## Y4PdPtAl2 (Pmm2), 2 + 2 superlattice
r²SCAN results
density of states within about 0.4 eV of the Fermi level: 0.838 states/eV per atom

## La2CoNi (P-3m1), 1 + 1 superlattice
PBEsol results
energy of formation: -0.18 eV per atom

## MnCu$_{4}$ZnIn$_{2}$ (P4/mmm)
r²SCAN results
remark: doubtful: it includes the strain energy of another functional's geometry
energy of formation: -0.01 eV per atom

## Hf$_{2}$TaNbCr$_{8}$ (P$\bar{4}$m2), 2 + 2 superlattice
PBEsol results
density of states within about 0.4 eV of the Fermi level: 0.748 states/eV per atom

## TaSi$_{2}$ (Pnma)
TM results
density of states within about 0.4 eV of the Fermi level: 0.413 states/eV per atom

## Ag$_{4}$SbBi (F$\bar{4}$3m)
PBEsol results
energy of formation: 0.07 eV per atom

## AgGaSe2 (P-4m2)
HSE06 results
lattice constant a: 3.969 Å
lattice constant c: 6.367 Å
density: 5.554 g/cm³
mean distance to the nearest neighbour: 2.494 Å
mean distance from Se to its 4 nearest neighbours: 2.548 Å
lab value: AgGaSe2 (chalcopyrite, I-42d): density = 5.84 g/cm³ (X-ray)

## AgBi (Pmma)
r²SCAN results
volume: 24.8 Å³ per atom

## SnGeSe$_{4}$ (P222$_{1}$), 4 + 4 superlattice
r²SCAN results
mean distance from Sn to its 4 nearest neighbours: 2.548 Å

## MoWCo8Pt2 (Pmn21), 2 + 2 superlattice
r²SCAN results
remark: doubtful
net moment: 1.02 μB per atom

## SrCu$_{2}$O$_{2}$ (I4$_{1}$/amd)
MACE-MPA-0 (machine-learned potential) results
energy of formation: -1.48 eV per atom

## MgCdTeSe (P4/mmm), 3 + 3 superlattice
HSE06 results
density of states within about 0.4 eV of the Fermi level: 0.056 states/eV per atom